Calculated properties

Ag5BiF8 (C2/m) by PBEsol → CBM effective mass 1.57 m_e
AgZn2BO4 (I-42m) by TASK → CBM effective mass 0.33 m_e
Fr2CuAgTiSe4 (C222, #21) by HISS+SOC → CBM effective mass 0.79 m_e
Pb2Cd3S3Te2 (R3m, #160) by HSE06 → CBM effective mass 0.32 m_e
InAl3Sb2P2 (P3m1, #156) by rMS-RPBEl → CBM effective mass 0.14 m_e
Al2B2AsBi3 (C2, #5) by r²SCAN (remark: doubtful: the gap is so narrow that the bands may be inverted) → CBM effective mass 0.04 m_e
Li2Al2SSe3 (C2, #5) by r²SCAN → CBM effective mass 0.41 m_e
ThSeF2 (Pmmn, #59) by MS0 (remark: doubtful) → CBM effective mass 3.07 m_e
Sr2LaNbO6 (C2/m, #12) by r²SCAN (remark: doubtful) → CBM effective mass 0.94 m_e
RbNa2P (Pmmn, #59) by HSE06 → CBM effective mass 0.15 m_e
Li2ZnPbO4 (I-42m) by PBEsol → CBM effective mass 0.24 m_e
In2AlGaS4 (C2, #5) by PBEsol → CBM effective mass 0.24 m_e
MgBe3O4 (P63mc, #186) by PBEsol → CBM effective mass 0.49 m_e
Cs2Mg2Au2SeS3 (Cm) by r²SCAN → CBM effective mass 0.45 m_e
Sc2CaSnO6 (R3) by TASK → CBM effective mass 0.85 m_e
RbBa2TaO5 (Immm, #71) by r²SCAN (remark: doubtful) → CBM effective mass 1.30 m_e